Computed values

| Crystal | Space group | Theory | Result |
|---|---|---|---|
| trigonal CePu$_2$O$_6$ | P$\bar{3}$m1, #164 | r2SCAN+U | first-neighbor distance r(Pu–O) 2.33 Å; first-neighbor distance r(Ce–O) 2.34 Å |
| rhombohedral Cu$_2$AuIn$_4$ | R$\bar{3}$m, #166 | r2SCAN | first-neighbor distance r(Cu–Au) 2.60 Å; first-neighbor distance r(Cu–In) 2.67 Å |
| trigonal Ba$_3$MgRuIrO$_9$ | P$\bar{3}$m1, #164 | r2SCAN | first-neighbor distance r(Ru–O) 1.90 Å; first-neighbor distance r(Ir–O) 1.93 Å; first-neighbor distance r(Mg–O) 2.07 Å; first-neighbor distance r(Ba–O) 2.89 Å |
| tetragonal La$_4$SiAs$_2$ | I$\bar{4}$2d, #122 | r2SCAN+rVV10 | first-neighbor distance r(La–As) 3.03 Å; first-neighbor distance r(La–Si) 3.03 Å |